DFT results

a-InGaZnO4 at a low density of 5.24 g/cm³, O atom (neighbours Zn at 2.00 Å (which has 4 O), In at 2.05 Å (5 O), In at 2.14 Å (5 O), Zn at 2.18 Å (4 O)), sample 8, generated by quenching, no defect introduced, smeared by 1 eV, energy axis anchored to the peak position measured for ZnO by LAK with a full core hole on r2SCAN geometries (remark: such values missed their lab check; a learned potential made the glass) => E_onset (O K-edge, σ = 0.25 Mb) 531.60 eV, centroid energy of the O K-edge absorption spectrum between 528 and 548 eV 538.29 eV, energy of the 1st of 3 peaks in the oxygen K-edge X-ray absorption spectrum 534.0 eV, absorption peak position E_peak at the O K edge (peak 2 of 3) 538.4 eV, E_peak (O K-edge absorption, peak 3 of 3) 543.2 eV